quartz (silica) in P3₂21, No. 154, substitutional gallium on the silicon site (GaSi), total spin moment of 1 μB in the 0 charge state and 0 μB in the -1 charge state by DD-r2SCAN + one-dimensional multiphonon theory with HSE06 coupling (remark: from an extrapolated curve; other routes probably dominate; near or past the s-wave limit, so it only shows fast capture; such values missed their lab check badly, and real capture can be far faster) => direct multiphonon capture cross-section at 300 K (hole capture at charge -1) 1.5e-16 cm²
seventh transition state in the aqueous cleavage of the Si-N bond of Si(NHSiH3)F2-NHSiH3 (a cluster model of silicon nitride) by water (helped by H3PO4), 3 further explicit waters, etchant at 1 mol/L, associative path; at this point: H transfer by ωB97M-V/SMD//B3LYP-D4 => Si-N Wiberg bond order (bond to the leaving group) 0.55, intrinsic atomic orbital charge on the central Si 1.91 e, intrinsic atomic orbital charge on the leaving N -0.95 e
the aqueous cleavage of the Zr-N bond of Zr(OH)3-NHZr(OH)3 (a cluster model of the oxidised surface of a nitride of Zr) by OH⁻, 3 further explicit waters, etchant at 1 mol/L, hydrolysis by ωB97M-V/SMD//B3LYP-D4 (remark: this method missed its lab check; includes the metal's uptake of water; the metal may hold too few waters; forms with a further bridge, which can be much lower, were left out) => Gibbs energy of the reactant complex relative to the separated reactants (25 °C) -162.7 kJ/mol, Gibbs energy of the product complex relative to the separated reactants (25 °C) -190.3 kJ/mol
gaseous AsCl3, name: arsenic trichloride by CCSD(T)//ωB97X-D3(BJ) (remark: not checked against measurements) => adiabatic ionization energy 10.36 eV, adiabatic electron affinity 1.72 eV, anion vertical detachment energy 3.83 eV
low-density non-crystalline InGaZnO₄ (mass density 5.24 g/cm³), O atom (of a hydroxyl; neighbours In at 2.11 Å (which has 5 O), Zn at 2.17 Å (4 O), Zn at 2.19 Å (4 O); H at 0.973 Å; 0.97 Å from the defect) at interstitial H (charge +1; as a hydroxyl; nearest metals In at 2.6 Å, Zn at 2.7 Å, Zn at 2.7 Å, Zn at 2.7 Å and Ga at 3.3 Å) by DFT (r2SCAN) (remark: not checked against measurements; a learned potential made the glass; without the cell's charged background, about 0.2 eV higher per unit of positive charge; with the core hole its sign may differ) => initial-state O 1s binding-energy shift (relative to its element's mean in the defect-free film) 1.41 eV, initial-state O 1s binding-energy shift (relative to the same atom without the defect) 1.18 eV
ionization of aqueous C₆H₈O₇ to C₆H₇O₇⁻ and H⁺, ligand, in any protonation state: citrate by r2SCAN-D4/SMD//B3LYP-D4 with 12 explicit outer waters (remark: the method's mean absolute error on like measurements is 2.0 log units) => pKa at 25 °C 1.5
polar orthorhombic (Pca21) ZrO₂ with Al on 12.5% of the cation sites and F on 6.25% of the anion sites, fully relaxed, single Zr₂₈Al₄O₆₀F₄ SQS by hybrid DFT (HSE06) (remark: not checked against measurements; the polar phase is strongly distorted; a more distorted form of the stress-free polar phase is lower; the cell is held, and may deform if free) => mean optical permittivity 4.35
the aqueous cleavage of the B-O bond of B(OH)2-OSi(OH)3 (a cluster model of borosilicate glass) by water (helped by H3PO4), 3 further explicit waters, etchant at 1 mol/L, associative path by ωB97M-V/SMD//B3LYP-D4 (remark: this method missed its lab check) => gas-phase electronic part of the Gibbs energy barrier at 25 °C -71.4 kJ/mol, continuum solvation part of the Gibbs energy barrier at 25 °C 58.1 kJ/mol, zero-point part of the Gibbs energy barrier at 25 °C 7.4 kJ/mol, thermal enthalpy part of the Gibbs energy barrier at 25 °C -4.6 kJ/mol, entropic (-TΔS) part of the Gibbs energy barrier at 25 °C 66.5 kJ/mol
zb-GaN supercell whose cation sublattice is 4.17% beryllium and whose anion sublattice is 4.17% oxygen, fully relaxed, single Ga₄₆Be₂N₄₆O₂ SQS by DFT (PBEsol) (remark: not checked against measurements) => lattice constant a 4.479 Å
C in place of Si at the Σ = 5 (210) symmetric tilt grain boundary (tilt axis [001]) in fluorite NiSi₂, one impurity atom per 1.30 nm² by RPBE (remark: not checked against measurements; the solute relaxes over 1 Å off that site) => segregation energy from a substitutional site in bulk NiSi2 (negative if bound) (most stable site) -2.03 eV
an adlayer of CN on Al-terminated γ-TiAl(110), 1.37 nm² cell by r2SCAN+rVV10//rev-vdW-DF2 (remark: not checked against measurements; the surface itself rearranges; lies above a mixture of thinner and denser layers in rev-vdW-DF2; may be far too high, as forms that rebuild the surface were set aside; the slab's lower magnetic state isn't used) => mean formation energy per adsorbate (11.7 per nm², against CH4(g), NH3(g) and H2(g)) 1.85 eV
rocksalt magnesium oxide, substitutional tin on the magnesium site (SnMg), charge state +2, free-carrier scattering neglected, defect concentration 1 × 10²⁰ cm⁻³ by PBEsol (partly with r2SCAN force constants) + T-matrix and Boltzmann transport (remark: the same calculation in r2SCAN missed its lab check on dopants that give free carriers; the defect's scattering is probably a little low) => mean phonon-defect scattering rate from the force-constant change alone (2 THz) 0.11 ns⁻¹, mean phonon-defect scattering rate from the force-constant change alone (3 THz) 0.61 ns⁻¹, mean phonon-defect scattering rate from the force-constant change alone (4 THz) 1.6 ns⁻¹, mean phonon-defect scattering rate from the force-constant change alone (6 THz) 8.9 ns⁻¹, mean phonon-defect scattering rate from the force-constant change alone (8 THz) 69 ns⁻¹, mean phonon-defect scattering rate from the force-constant change alone (12 THz) 200 ns⁻¹